Computed values

elementary step MoO2F2* + * → MoOF2* + O* on Mo(321)
functional: rev-vdW-DF2
remark: this method missed its lab check; it probably has a faster way to split
barrier height from the adsorbed reactant to the transition state: 0.40 eV
TS energy vs. gas-phase reactant: -4.79 eV

amorphous In2O3, O atom (neighbours In at 2.10 Å (which has 5 O), In at 2.10 Å (5 O), In at 2.10 Å (5 O); 3.16 Å from the defect) at an O vacancy (charge +2; the missing O was bonded to 3 In; nearest metals In at 2.1 Å, In at 2.1 Å, In at 2.3 Å, In at 3.5 Å and In at 3.6 Å), broadened by 1 eV, energy scale aligned to the experimental peak of ZnO
functional: r2SCAN with half a core hole
remark: not checked against measurements; a learned potential made the glass; includes a lasting rearrangement of the glass
O K-edge XANES peak height (absolute cross section, peak 1 of 2): 1.31 Mb
O K-edge absorption cross section at the 2nd of 2 peaks: 0.69 Mb

wurtzite-structure AlN with 6.25% cation-site occupancy by zirconium and 2.08% charge-compensating metal-site vacancies, (0001) film, +3% epitaxial strain, one Al44Zr3N48 SQS supercell
functional: r²SCAN
remark: the same calculation in HSE06 missed its lab check
computed bandgap energy (counting any defect levels): 2.94 eV

production of SH⁻ plus SnH3 by dissociative attachment of a free electron to vapor-phase SnH3(SH)
functional: B2GP-PLYP-D3(BJ)//ωB97X-D3(BJ)
remark: not checked against measurements
thermodynamic energy threshold E_thr at 0 K: 0.91 eV

amorphous multicomponent oxide with In, Ga and Zn cations in a mole ratio of 2:1:3, Ga atom (bonded to 4 O; to 5 O without the defect; 3.86 Å from the defect) at interstitial H (charge +1; as a hydroxyl; nearest metals Zn at 2.4 Å, Zn at 2.4 Å, In at 2.7 Å, In at 2.8 Å and In at 2.8 Å)
functional: HSE06 on r2SCAN geometries
remark: such values missed their lab check; a learned potential made the glass
C_Q (e²qQ/h) of ⁷¹Ga: -11.5 MHz

Si-O bond-breaking step in wet etching of SiO2 (modeled by the SiF3-OSi(OH)2F cluster) by liquid water, associative mechanism, in pure water, 3 extra water molecules treated explicitly
functional: LC-ωPBE-D3(BJ)/SMD//B3LYP-D4
remark: this method missed its lab check
relative Gibbs energy of the pre-reactive complex (25 °C, separated reactants as zero): 12.0 kJ/mol
activation free energy from the separated reactants to the first transition state (Si–O bond formation) at 25 °C: 18.9 kJ/mol
ΔG of the first intermediate (adduct) vs. separated reactants at 25 °C: -4.7 kJ/mol
G_rel of the 2nd TS (H transfer, 25 °C, reference: reactants at infinite separation): -0.8 kJ/mol
Gibbs free energy change from the separated reactants to the second intermediate, an adduct, at 25 °C: -1.0 kJ/mol
G(INT3, adduct) − G(separated reactants) at 25 °C: 19.9 kJ/mol

H-covered Si(001)-2×1, reaction H* + H* → H2(g) (recombinative desorption) at neighbouring atoms of two dimers in one row (Si-H and Ge-H), 2.36 nm² cell
functional: transition-state theory on RPBE//r2SCAN+rVV10
remark: r2SCAN+rVV10 missed its lab check on barriers
log10 k (k in s⁻¹) at 400 °C: 1.2
log10 k (k in s⁻¹) at 600 °C: 4.2
log10 k (k in s⁻¹) at 800 °C: 6.1
log10 k (k in s⁻¹) at 1000 °C: 7.4

reaction Ru(CH2CHCHCH2)(PhEt)* → Ru(CH2CHCHCH)(PhEt)* + H* on Ru(0001) precovered with 0.6 PhEt per nm², 1.59 nm² cell, PhEt: ethylbenzene
functional: rev-vdW-DF2
C-H bond length in the transition state (breaking bond): 1.55 Å
absolute value of the transition-state imaginary frequency, frozen slab: 823 cm^-1
net Bader charge of the adsorbate at the transition state: -0.76 e
ΔE_ZPE‡ for the forward reaction: -0.21 eV

Xe–Hg pair (neutral atoms, isolated), state: lowest found, energy reference: free atoms
functional: scalar-relativistic ωB97M-V
remark: not checked against measurements
potential energy of interaction with the atoms 2.6 Å apart: 1.441 eV
potential energy of interaction with the atoms 2.8 Å apart: 0.787 eV
potential energy of interaction with the atoms 3 Å apart: 0.412 eV
potential energy of interaction with the atoms 3.25 Å apart: 0.163 eV
potential energy of interaction with the atoms 3.5 Å apart: 0.047 eV
potential energy of interaction with the atoms 3.75 Å apart: -0.003 eV

polar orthorhombic (Pca21) Hf0.5Zr0.5O2 with La on 3.12% of the cation sites, Y on 3.12% of the cation sites and compensating vacancies on 1.56% of the O sites, stress-free, one quasi-random Hf15Zr15LaYO63 cell
functional: r2SCAN+rVV10
effective coordination number of lanthanum: 6.4
average length of bonds to La: 2.401 Å
effective coordination number of hafnium: 6.7
average length of bonds to Hf: 2.130 Å
effective coordination number of zirconium: 6.6
average length of bonds to Zr: 2.144 Å

wurtzite CdS (P63mc), interstitial Fe
functional: DD-RSH-CAM
remark: a lower state may be missing; less sure for a partly filled d or f shell; this method missed its lab check
(2+/+) level relative to the valence band maximum: 2.73 eV
(2+/+) level's depth below the conduction band minimum: 0.08 eV

CH3N_ad → CH3_ad + N_ad on TiN(100) (mixed N and Ti termination)
functional: optB88-vdW//rev-vdW-DF2
remark: the same calculation in rev-vdW-DF2 missed its lab check
barrier height from the adsorbed reactant to the transition state: 2.66 eV